DFT results

Formula, Space group, Functional, 46 component of the elastic stiffness tensor in Voigt notation [GPa]
Ba3Cu2Ge4, "C2/m, No. 12", r2SCAN, -0.1